* MgF2 (Pbcn), (010) surface, 11.1 Å film: WC calculated lowest direct band-gap energy E$_{dir}$ 6.665 eV; vs experiment: bulk MgF2 (P42/mnm): band gap = 12.2 eV
* Bi$_{4}$Sb$_{2}$SeTe$_{8}$ (Cm, monoclinic), two-dimensional structure, number of layers: 1: LDA calculated lowest direct band-gap energy E$_{dir}$ 1.003 eV
* ZnSiO$_{3}$ (Pnma, orthorhombic), (1 0 0) surface, d$_{slab}$ = 9.8 Å: HSE06 calculated lowest direct band-gap energy E$_{dir}$ 4.345 eV
* ZrTiSe$_{4}$ (C2/m, monoclinic): HSE06+D3(BJ) calculated lowest direct band-gap energy E$_{dir}$ 0.445 eV